Formula & Symmetry & Theory & Theoretical band-gap energy (incl. SOC) [eV] \\
\hline
Zr$_{10}$Zn$_{3}$Bi$_{3}$ & P$\bar{6}$2m & r²SCAN & 0.00 \\
W$_{4}$Mo$_{3}$ & I4/mmm & r²SCAN & 0.00 \\
Hf$_{6}$Zr$_{2}$Fe & P$\bar{6}$2m & r²SCAN & 0.00 \\
CsZn2MnI8 & R-3 & r2SCAN+U+rVV10 & 0.00 \\